{"formula": "trigonal SnS₂(0001) on top of cubic KBr(100)", "xc": "r2SCAN+rVV10 with HSE06 band edges", "VBO (film relative to the substrate) [eV]": -0.657, "CBO (film relative to the substrate) [eV]": -3.89}
{"formula": "rhombohedral KLaS₂(0001) on top of cubic Si(111), lattice match 2", "xc": "r2SCAN+rVV10 with HSE06 band edges", "VBO (film relative to the substrate) [eV]": -0.0907, "CBO (film relative to the substrate) [eV]": 2.24}
{"formula": "cubic BaS(100) on top of rhombohedral Ba₂PCl(101̄4)", "xc": "r2SCAN+rVV10 with HSE06 band edges", "VBO (film relative to the substrate) [eV]": -1.37, "CBO (film relative to the substrate) [eV]": -0.124}
{"formula": "rhombohedral BiI₃(0001) on top of cubic C(111)", "xc": "r2SCAN+rVV10 with HSE06 band edges", "VBO (film relative to the substrate) [eV]": 0.426, "CBO (film relative to the substrate) [eV]": -2.88}
{"formula": "orthorhombic NdRhO₃(001) on top of cubic Ge(110)", "xc": "r2SCAN+rVV10 with HSE06 band edges", "remark": "4f levels left out", "VBO (film relative to the substrate) [eV]": -1.61, "CBO (film relative to the substrate) [eV]": -0.0188}
{"formula": "trigonal PtS₂(0001) on top of rhombohedral MgPdF₆(0001)", "xc": "r2SCAN+rVV10 with HSE06 band edges", "VBO (film relative to the substrate) [eV]": 3.33, "CBO (film relative to the substrate) [eV]": 0.294}
{"formula": "orthorhombic BiVO₄(010) on top of monoclinic AlGa₃N₄(010) [wurtzite (11-20)]", "xc": "r2SCAN+rVV10 with HSE06 band edges", "VBO (film relative to the substrate) [eV]": -0.580, "CBO (film relative to the substrate) [eV]": -0.763}
{"formula": "P4/nmm LaSF(001) on F-43m GaP(100), fit 2", "xc": "r2SCAN+rVV10 with HSE06 band edges", "VBO (film relative to the substrate) [eV]": -2.07, "CBO (film relative to the substrate) [eV]": -1.93}
{"formula": "tetragonal PdS(001) on top of B1 MgO(100)", "xc": "r2SCAN+rVV10 with HSE06 band edges", "VBO (film relative to the substrate) [eV]": 1.36, "CBO (film relative to the substrate) [eV]": -4.45}
{"formula": "cubic ZnTe(100) on top of cubic KCl(100), lattice match 2", "xc": "r2SCAN+rVV10 with HSE06 band edges", "VBO (film relative to the substrate) [eV]": 3.34, "CBO (film relative to the substrate) [eV]": -1.22}
{"formula": "hexagonal CdSe(101̄0) on top of hexagonal BaAgP(101̄0), lattice match 2", "xc": "r2SCAN+rVV10 with HSE06 band edges", "VBO (film relative to the substrate) [eV]": -1.68, "CBO (film relative to the substrate) [eV]": -0.957}
{"formula": "cubic InSb(110) on top of monoclinic TiS₃(101̄)", "xc": "r2SCAN+rVV10 with HSE06 band edges", "VBO (film relative to the substrate) [eV]": 0.518}
{"formula": "monoclinic In₂Ge₂O₇(010) on top of cubic Xe(111)", "xc": "r2SCAN+rVV10 with HSE06 band edges", "VBO (film relative to the substrate) [eV]": 0.220, "CBO (film relative to the substrate) [eV]": -2.87}
{"formula": "rhombohedral Sb₂Te₂Se(0001) on top of zircon TbVO₄(100)", "xc": "r2SCAN+rVV10 with HSE06 band edges", "remark": "4f levels left out", "VBO (film relative to the substrate) [eV]": 3.79, "CBO (film relative to the substrate) [eV]": -0.455}
{"formula": "I-4 ZnIn2Te4(100) on I-42d CuInTe2(001)", "xc": "r2SCAN+rVV10 with HSE06 band edges", "VBO (film relative to the substrate) [eV]": -0.395, "CBO (film relative to the substrate) [eV]": 0.220}
{"formula": "rhombohedral RbTmO₂(101̄1) on top of orthorhombic perovskite YScO₃(100)", "xc": "r2SCAN+rVV10 with HSE06 band edges", "remark": "4f levels left out", "VBO (film relative to the substrate) [eV]": 0.403, "CBO (film relative to the substrate) [eV]": -0.783}
{"formula": "tetragonal LaCuOS(001) on top of tetragonal BaSrTi₂O₆(110) [perovskite (100)]", "xc": "r2SCAN+rVV10 with HSE06 band edges", "VBO (film relative to the substrate) [eV]": 1.94, "CBO (film relative to the substrate) [eV]": 1.49}
{"formula": "cubic GaP(110) on top of rhombohedral BiFeO₃(112̄0)", "xc": "r2SCAN+rVV10 with HSE06 band edges", "VBO (film relative to the substrate) [eV]": 1.74, "CBO (film relative to the substrate) [eV]": 0.572}
{"formula": "P63/mmc MnTe(10-10) on F-43m ZnTe(100), fit 3", "xc": "r2SCAN+rVV10 with HSE06 band edges", "VBO (film relative to the substrate) [eV]": 0.681, "CBO (film relative to the substrate) [eV]": -0.288}
{"formula": "tetragonal XeIF₇(110) on top of cubic Si(100), lattice match 2", "xc": "r2SCAN+rVV10 with HSE06 band edges", "VBO (film relative to the substrate) [eV]": -3.27, "CBO (film relative to the substrate) [eV]": 0.308}
{"formula": "Fdd2 Au2O3(100) on P63/mmc MoSe2(0001)", "xc": "r2SCAN+rVV10 with HSE06 band edges", "VBO (film relative to the substrate) [eV]": -1.16, "CBO (film relative to the substrate) [eV]": -0.0599}
{"formula": "P63/mmc K3Sb(10-10) on Pn-3m Cu2O(111), fit 2", "xc": "r2SCAN+rVV10 with HSE06 band edges", "VBO (film relative to the substrate) [eV]": -0.248, "CBO (film relative to the substrate) [eV]": -1.33}
{"formula": "anosovite-type Ta₃N₅(110) on top of hexagonal MoSe₂(0001)", "xc": "r2SCAN+rVV10 with HSE06 band edges", "VBO (film relative to the substrate) [eV]": -0.492, "CBO (film relative to the substrate) [eV]": 0.342}
{"formula": "Pbcm CaNb2O4(100) on Fm-3m Xe(100)", "xc": "r2SCAN+rVV10 with HSE06 band edges", "VBO (film relative to the substrate) [eV]": 4.76, "CBO (film relative to the substrate) [eV]": -0.113}